First-principles data

Within r2SCAN with spin–orbit coupling, conduction-band electrons in In₆O₁₂W (R3̄, #148) is found to have a thermopower at 900 K for a doping level of 1e+18 cm⁻³ of -471 uV/K, a thermopower at 900 K for a doping level of 1e+19 cm⁻³ of -277 uV/K and a thermopower at 900 K for a doping level of 1e+20 cm⁻³ of -108 uV/K.